Task: estimate the DFT-HSE06 result for stannite Cu2ZnSiTe4 (#121) ((001) plane strained biaxially by +0.8%).
Answer: calculated E_gap 1.11 eV
In experiments on unstrained Cu2ZnSiTe4 (stannite, I-42m), the band gap is 1.47 eV (300 K, direct).

Task: estimate the PBEsol+DMFT result for HfAuMn (#107) (remark: not the ground state).
Answer: calculated E_gap 0.00 eV